With DD-RSH-CAM, we obtain for Si$_\text{i}$ in ordered GeSe$_{0.75}$S$_{0.25}$ (P$\bar{1}$, No. 2) (ordered alloy) (remark: a lower state may be missing; a further charge may be stable; this method missed its lab check) a lowest stable charge of -2 e.